With r²SCAN, intrinsic part, bands filled at 300 K, we obtain for hP12-WB2 [P6_3/mmc, No. 194] an unconventional spin Hall conductivity (r²SCAN, spin polarisation along the spin flow) of 45 ħ/e S/cm and a r2SCAN SHC of -149 ħ/e S/cm. Calculations on monoclinic Ca3Pd7Si4 [C2/m, No. 12] with r2SCAN yield a formation enthalpy of -0.79 eV per atom. Calculations on CdSn3Nb2O9 [Cm] with r2SCAN yield a formation enthalpy of -2.04 eV per atom. Calculations on orthorhombic TaNbB [Cmcm, No. 63] with r²SCAN+rVV10 yield a mass per unit volume of 11.68 g/cm^3, an energy above the lowest-energy combination of other phases of 46 meV per atom, a crystal binding energy relative to isolated atoms of 7.71 eV per atom and a density of states at the Fermi energy of 0.55 per eV per atom.